Computed values

With r²SCAN, we obtain for a free-standing (11-20) slab, 3.06 nm thick, of WC (P-6m2) (decomposed using atomic-sphere projections, conduction along [0001] at 300 K, film of 21 atomic planes) (remark: magnetic here, unlike the bulk, perhaps spuriously; functionals differ widely on its moments) a proportion of conductance from surface states in the ballistic limit (weight within 5 Å of the surface exceeding 75%) of 48 %.